Calculated properties

formula	space group	theory	mass density [g cm⁻³]	formation energy ΔEcp relative to the most competing phases [meV atom⁻¹]	cohesive energy of the solid [eV/atom]
Cd2Zn5Fe2S10	P-4	r2SCAN+rVV10	4.13	43	3.50